Simulation summary

- fluorinated monoclinic HfO2(-111), with 18.3 F per nm², etch step *HfF5 + HCl(g) → *HfF5-Cl + H (on 1 F) (HCl splitting its H-Cl bond), 1.31 nm² cell: r2SCAN+rVV10 (remark: the surface is metastable, as it has a lower form) ZPVE correction to the activation barrier from the adsorbed state -0.03 eV, change in zero-point energy from the separated reactants to the transition state 0.02 eV, zero-point energy contribution to the adsorption energy prior to reaction 0.05 eV
- (213) moly disilicide surface (space group I4/mmm, #139), axes: 3.2 × 3.2 × 7.9 Å: optB88-vdW//rev-vdW-DF2 (remark: not checked against measurements) vacuum work function 4.43 eV [experimental value: MoSi2 (I4/mmm): work function 4.73 eV]
- bond-breaking step that turns adsorbed Al(CH2CHCH2)I2 into adsorbed Al(CH2CHCH2)I plus iodine adatom on Al/Ir-terminated IrAl(110): rev-vdW-DF2 (remark: this method puts whole depositions too far uphill) surface reaction energy ΔE, each adsorbate in its own cell -0.08 eV
- Ca2Zn3Sn6 (space group Cmcm, #63), r2SCAN-relaxed structure, c < a < b: HSE06 hybrid DFT ballistic conductance per unit area across the (111) plane 0.249 ×10¹⁵ S/m²
- polar orthorhombic (Pca21) ZrO2, (111) film at -1% biaxial strain, uniform polarization reversal through the tetragonal structure: r2SCAN+rVV10 (remark: this method missed its lab check; real films switch at far lower fields) intrinsic Ec from the steepest slope of the path (forward) 10.6 MV/cm, ideal coercive field from the steepest point of the switching energy profile, backward 10.5 MV/cm
- 4H-carborundum, H–C defect pair (H_i–C_Si), 4H polytype, charge 0, spin 1/2, on the hexagonal site of Si, about Cs symmetry, nucleus: C with 1 H at 1.09 Å and 3 Si at 1.85 Å, 2.74 Å from the atom with the most spin: HSE06 hybrid DFT A_iso(¹³C) 44.9 MHz, anisotropic ¹³C HFC A_aniso (A∥ = A_iso + 2A_aniso) 6.00 MHz, net spin within the atom's Voronoi cell 0.049 electrons, atomic s spin population ρs (PAW sphere) 0.007 electrons, p-projected spin magnetization within the atom's PAW sphere 0.032 electrons
- 180° domain boundary on (10-10) in wurtzite CuBr, IDB* (zigzag) inversion domain wall, biaxial strain -3% normal to the polar axis: r2SCAN meta-GGA (remark: not checked against measurements) change in polarization across the domain wall 67.6 μC/cm2
- fragmentation of surface-bound Al(N(CH3)2)F2 into AlF2 and N(CH3)2 adsorbates on the aluminum-terminated (100) facet of RuAl: harmonic transition-state theory on RPBE//rev-vdW-DF2 log10(kf/s⁻¹) at 200 °C 0.6, log10(kf/s⁻¹) at 300 °C 2.8, log10(kf/s⁻¹) at 400 °C 4.4, log₁₀(k_−1/s⁻¹), reverse step, per site with θ = 1 for each reacting adsorbate, T = 300 °C 10.6, log10 of the probability of reaction per surface impingement from the gas at 300 °C -0.1
- rock salt magnesia, B-on-Mg substitution, charge 0, spin 1/2, about C3v symmetry, nucleus: Mg with 6 O at 2.05 to 2.38 Å, 3.89 Å from the atom with the most spin, mean of 3 alike: r2SCAN on HSE06 geometries ²⁵Mg quadrupolar coupling constant CQ 7.98 MHz, net spin within the atom's Voronoi cell 0.006 electrons
- H-saturated Si(100)-2×1 (two H per dimer, one on each Si), band of the umbrella of CH3 bonded to C (one mode per cell) at the reacting site after the step Si-H* + Si(nPr)(OMe)3 → Si-Si(nPr)(OMe)2* + MeOH, 1.2 nm² per periodic cell: rev-vdW-DF2 (remark: the product may have lower forms) harmonic vibrational wavenumber ν̃ 1356 cm^-1
- elementary step Al(CH3)3Cl* + * → Al(CH3)2Cl* + CH3* on Al-terminated Al3Ti(110): rev-vdW-DF2 (remark: this method puts whole depositions too far uphill; an adsorbate has partly split) surface reaction energy ΔE, each adsorbate in its own cell -0.29 eV
- SiO2-covered Si(001) strained by 1.5% in biaxial compression, Si atom (bonded to 4 Si at 2.31 to 2.34 Å; 4.4 Å from the defect's centre; 7.7 Å into the Si from the interface) at interstitial H (charge -1; 9.0 Å into the Si from the interface) in a stack: PBEsol ΔSCF on HSE06 geometries (remark: atoms' shifts narrowly missed their lab check; one small model of the interface; the frozen core made Si's shifts 12% too large in test molecules) Si 2p BE shift (zero at the mean line inside defect-free Si) -0.32 eV, ΔE_init(Si 2p) relative to the mean binding energy inside the defect-free Si -0.32 eV, total minus initial-state Si 2p binding energy shift, both relative to the interior average of the defect-free Si 0.00 eV
- amorphous Si3N4 surface with 4.3 F/nm² and 4.3 NH/nm², etch step (*N)2SiF2 + HF(g) + HF(g) → (*N)SiF3 + *NH + HF(g) (HF breaking the Si-N back bond, with a second HF as the proton's relay; once the site has reacted with 1 HF), Si site with initial bond lengths Si-F 1.58, 1.58 Å and Si-N 1.72, 1.74 Å, breaking the 1.72 Å bond, 1.16 nm² cell: rev-vdW-DF2//r2SCAN+rVV10 (remark: not checked against measurements; a better way to the gas may need less; its edge-sharing tetrahedra may be unusually reactive; one patch of a glass that a learned potential made; one site of one small amorphous model; the surface is metastable, as it has a lower form) energy required to desorb the volatile reaction product 0.73 eV
- amorphous GaZnO_x (Ga/Zn = 5/1), Ga atom (neighbours O at 1.79, 1.84, 1.89 and 1.92 Å; nearest metal Ga at 3.01 Å; 4.45 Å from the defect) at an O vacancy holding one H (charge 0; as H on metal; the missing O was bonded to 3 Ga; nearest metals Ga at 1.7 Å, Ga at 1.8 Å, Ga at 2.4 Å, Ga at 3.4 Å and Ga at 3.7 Å): HSE06 on r2SCAN geometries (remark: not checked against measurements; a learned potential made the glass; this method's Ga and In couplings were 30 to 70% too small in two measured radicals; the isotropic part lacks core polarization; this form is never the stable one in HSE06) Fermi contact term of the ⁶⁹Ga nucleus 17.7 MHz, smallest-magnitude ⁶⁹Ga A-tensor principal value 15.8 MHz, intermediate-magnitude ⁶⁹Ga A-tensor principal component 16.1 MHz, ⁶⁹Ga hyperfine coupling Azz (largest-magnitude principal value) 21.0 MHz
- IGZO (space group R3m, #160), vanadium-on-In substitution, ordered structure, +2 charge state, defect concentration 1×10²⁰ cm⁻³, electron-phonon scattering neglected: PBEsol (partly with r2SCAN force constants) + T-matrix and Boltzmann transport (remark: the same calculation in r2SCAN missed its lab check on dopants that give free carriers; the defect's scattering is probably a little low; the change in the bonds probably reaches beyond the atoms calculated; the real, disordered material conducts heat much less well) in-plane (⊥ c) lattice thermal conductivity at 300 K 18.4 W/(m·K), κL ∥ c at 300 K 15.0 W/(m·K)
- the reaction CpH* → (Cp)* + H* on Al/Rh-terminated RhAl(110): harmonic transition-state theory on rev-vdW-DF2 (remark: this method missed its lab check on barriers) log10(kf/s⁻¹) at 200 °C 5.1, log10(kf/s⁻¹) at 300 °C 6.5, log10(kf/s⁻¹) at 400 °C 7.6, log₁₀(k_−1/s⁻¹), reverse step, per site with θ = 1 for each reacting adsorbate, T = 300 °C 4.8, log10 of the probability of reaction per surface impingement from the gas at 300 °C 0.0
- CHC(CH)N* dissociation to CHCCH* + N* at the (111) surface of molybdenum: rev-vdW-DF2 (remark: this method missed its lab check) forward activation barrier from the adsorbed reactant 0.70 eV
- Hf2Be17 (space group R-3m, #166), crystal structure from r2SCAN: HSE06 + Boltzmann transport with a constant relaxation time (remark: the same calculation in r2SCAN missed its lab check on Hall coefficients for a constant mean free path) low-field Hall coefficient R0 for H ∥ a at T = 295 K 3.52 ×10⁻¹⁰ m³/C, weak-field ordinary Hall constant at 295 K for a c-axis field (positive if hole-like) 2.28 ×10⁻¹⁰ m³/C, low-field ordinary Hall constant at 295 K, averaged over field directions (positive if hole-like) 3.11 ×10⁻¹⁰ m³/C
- CCHCC adsorbed on Ru(10-11): rev-vdW-DF2 (remark: this method missed its lab check) E_form using CH4 gas and H2 gas as references 4.12 eV
- diffusion of the Si self-interstitial along the coincidence interface of Si-terminated CoSi2(111) with bcc Ta(110), matched at 5:8 surface cells, rotated by 24.7°, Ta strained by 0.5% and -1.5%: RPBE (remark: the same calculation in r2SCAN missed its lab check; an idealized interface; metastable, as the host can rebuild around the defect; the defect's lowest form includes an antisite, and might come apart) E_seg relative to the same defect in bulk CoSi2 (negative = bound) -0.41 eV
- CaPdIn (space group Pnma), r2SCAN structure, axes b < a < c: r2SCAN + SOC Fermi velocity averaged over the Fermi surface 6.37 ×10⁵ m/s
- gaseous Ti(C5Me5)(OMe)2⁻, singlet, anion of: dimethoxo(pentamethylcyclopentadienyl)titanium: ωB97X-D3(BJ) (remark: a ground state's spin is unsure; more diffuse functions might bind the anion more; the ion is at best metastable) center-to-ligand d_min(Ti–C) 2.297 Å, maximum Ti–C distance (central atom to ligand) 2.379 Å, distance from the titanium centre to a ligand oxygen atom 1.889 Å, C5Me5-Ti-O angle 124 degrees, O-Ti-O bond angle 112 deg
- fluorinated α-Al2O3(0001), with 15.3 bridging F per nm², etch step *AlF3 + HF(g) → *AlF3-F + H (on 1 O) (HF splitting its H-F bond), A_cell = 1.37 nm²: HSE06-D3(BJ)//r2SCAN+rVV10 (remark: not checked against measurements; a lower path may exist; a surface atom is also pulled from its site; the reacting atom has left the lattice) reverse barrier 3.44 eV
- gaseous SeMe, name: methylselenium: binary-encounter-Bethe (BEB) theory on Hartree-Fock orbitals with an ωB97M-V threshold (remark: not checked against measurements) peak total electron-impact ionisation cross-section 7.28 Å², electron energy at the peak of the ionisation cross section 62 eV